Ba2Fe2OS2F2 (I4/mmm) by GGA-PBEsol => largest spin moment on one atom 3.294 μB
Sr2ZnMnAs3 (C2/m) by GGA-PBE => largest spin moment on one atom 3.670 μB